Computed values

We ran ωB97X-D3(BJ) on the transition state of the gas-phase reaction WF6 + Si(OH)2(OSiH3)2 → W(OSi(OH)(OSiH3)2)F5 + HF (singlet path; second reactant: a molecular model of a geminal silanol; surface modeled: silica) and found that its bond-breaking W···F distance is 2.21 Å, its Mayer bond order for the W-F bond being cleaved is 0.48, its bond-breaking H···O distance is 1.27 Å, its Mayer bond order for the H-O bond being cleaved is 0.34, its W-O distance (forming bond) is 2.00 Å and its MBO of the forming W–O bond is 0.81.
When the formation of WOF3 and HF from WOF4 and a free H atom via gas-phase abstraction is calculated with ωB97X-D3(BJ), the length of the first reactant's tungsten–fluorine bond undergoing reaction is 1.85 Å, the Mayer bond order (MBO) of the reactive W–F bond in the first reactant is 1.02 and the net charge on the W atom in reactant 1 by Hirshfeld partitioning is 1.01 e.
When gaseous WF2Cl4⁻ (doublet, anion of: tetrachlorodifluorotungsten) is calculated with ωB97X-D3(BJ), the W–F distance (center to ligand) is 1.849 Å, the W–Cl distance (center to ligand) is 2.349 Å, the narrowest Cl–W–Cl angle is 90 degrees, the max. bond angle Cl-W-Cl is 180 degrees, the Cl–W–F angle is 90 degrees and the F–W–F interatomic angle is 180 degrees.
We ran ωB97X-D3(BJ) on the gas-phase reaction WF6 + cyclo[NHSiH2NHSiH2] → W(cyclo[NSiH2NHSiH2])F5 + HF (second reactant: a molecular model of a silazane ring of two Si; surface modeled: silicon nitride) and found that its length of the first reactant's tungsten–fluorine bond undergoing reaction is 1.84 Å, its Mayer bond order (MBO) of the reactive W–F bond in the first reactant is 1.09 and its net charge on the W atom in reactant 1 by Hirshfeld partitioning is 0.99 e.
We ran ωB97X-D3(BJ) on the TS of the ligand exchange WF6(g) + AlH(CH3)2(g) → WHF5(g) + Al(CH3)2F(g) (step 1 of the 2-step path with 2S+1 = 1) and found that its d(W–F) for the bond broken by the reaction is 1.92 Å, its W-F Mayer bond order (bond broken by the reaction) is 0.76, its d(Al–H) for the bond broken by the reaction is 1.61 Å, its Al-H Mayer bond order (bond broken by the reaction) is 0.83, its separation of the tungsten and hydrogen atoms between which the reaction forms a bond is 2.87 Å and its bond order (Mayer) of the W–H bond formed on going from reactants to products is 0.13.
We ran ωB97X-D3(BJ) on the reactant-complex minimum on the gas-phase potential energy surface for the protolysis WF6 + (CH3)2NNH2 → W(CH3N(CH3)NH)F5 + HF (singlet spin state) and found that its d(W–F) for the bond broken by the reaction is 1.88 Å, its W-F Mayer bond order (bond broken by the reaction) is 0.96, its d(H–N) for the bond broken by the reaction is 1.02 Å, its H-N Mayer bond order (bond broken by the reaction) is 0.97, its separation of the tungsten and nitrogen atoms between which the reaction forms a bond is 2.41 Å and its bond order (Mayer) of the W–N bond formed on going from reactants to products is 0.51.
We ran ωB97X-D3(BJ) on the gas-phase silylation WOF4 + Si2H6 → WO(SiH3)F3 + SiH3F and found that its length of the first reactant's tungsten–fluorine bond undergoing reaction is 1.85 Å, its Mayer bond order (MBO) of the reactive W–F bond in the first reactant is 1.02, its net charge on the W atom in reactant 1 by Hirshfeld partitioning is 1.01 e, its interatomic distance of the second reactant's Si–Si bond involved in the reaction is 2.33 Å, its order of the reacting silicon-silicon bond in the second reactant from Mayer analysis is 0.95 and its q(Si) (Hirshfeld, reacting atom of reactant 2) is 0.2 e.
We ran ωB97X-D3(BJ) on the gas-phase TS for WF6 + Si(NH2)4 → W(NHSi(NH2)3)F5 + HF (singlet path; second reactant: a molecular model of an amino group; surface modeled: silicon nitride) (remark: another of the model's groups binds in the highest saddle, which may lie too low) and found that its bond-breaking W···F distance is 2.33 Å, its Mayer bond order for the W-F bond being cleaved is 0.39, its bond-breaking H···N distance is 1.29 Å, its Mayer bond order for the H-N bond being cleaved is 0.41, its W-N distance (forming bond) is 2.14 Å and its MBO of the forming W–N bond is 0.77.
We ran ωB97X-D3(BJ) on the transition state of the gas-phase protolysis WF6 + HCl → WClF5 + HF (singlet path) and found that its bond-breaking W···F distance is 2.08 Å, its Mayer bond order for the W-F bond being cleaved is 0.59, its bond-breaking H···Cl distance is 1.47 Å, its Mayer bond order for the H-Cl bond being cleaved is 0.60, its W-Cl distance (forming bond) is 2.63 Å and its MBO of the forming W–Cl bond is 0.56.